ScGa2Al3N6 (space group C2/m), (010) surface plane, 8.9 Å slab by PBE0 → computed smallest direct gap 2.014 eV
wurtzite silicon carbide, at a (0001) biaxial strain of -0.75% by HSE06@PBE → computed widest gap near the Fermi level 3.090 eV, computed gap between filled and empty levels 3.090 eV [measured: unstrained SiC (2H, P63mc): band gap 3.2 eV]
NiZnAl4 (space group I422), (100) surface plane, 6.0 Å slab by r2SCAN → computed band gap 0.0 eV
Pb2SnSe2Te (space group Imm2), (100) surface plane, 4.4 Å slab by PBEsol → ionization potential 4.6 eV
scheelite-type calcium selenate, (001) surface plane, 8.7 Å slab by PBE → ionization potential 7.6 eV
CuBi2 (space group I4/mcm), (101) surface, 8.8 Å film by PBEsol (remark: doubtful) → density of states within about 0.2 eV of the Fermi level 0.511 states/eV per atom
Li3AuH4O4 (space group Cm), freestanding sheet, 1L nanosheet by rSCAN (remark: doubtful) → electron affinity 2.6 eV
Hg2STe (space group R3m), arsenic replacing tellurium, 1/7 substitution by r2SCAN → substitution energy 0.8 eV
L12 TaCo3 by PBEsol → density of states within about 0.4 eV of the Fermi level 1.063 states/eV per atom
SnGeSeTe (space group R3m), (11-20) surface, 6.3 Å film by HSE06@PBE → ionization potential 4.7 eV
NbWS2Se2 (space group P-6m2), neutral vacancy on the tungsten sublattice, supercell size: 24 atoms by revPBE → density of states within about 0.4 eV of the Fermi level 0.723 states/eV per atom
pyrite-type nickel diarsenide (space group Pa-3), (001) surface plane, 5.8 Å slab by r2SCAN → work function 4.9 eV